Formula & Space group & System & Functional & Remark & N(E) within ~0.4 eV of E_F [states/eV per atom] \\
\hline
Nb2MoReS8 & Imm2 & Se substituting for S (site 3 of 4), 1 in 16 & r²SCAN+D3(BJ) & doubtful: the average over energy may be far from the value at the Fermi level itself, and can even change the other way & 0.459 \\
Hf2Zr2WC5 & R3m & Mo substituting for Hf (site 2 of 2), 1 in 6 & HISS & doubtful: the cells may differ in a second way, such as a distortion that only some of them made, so their differences needn't come from the stated change & 0.177 \\
δ-Pd2Al3 & - & Hf dopant on an Al site (6-fold site), on 1 of 27 sublattice sites & HISS & - & 0.196 \\
Y6As2SbBi3 & P-1 & Ca substituting for Y (next to 3 As and 3 Bi), 1 in 18 & HSE06 & - & 0.137 \\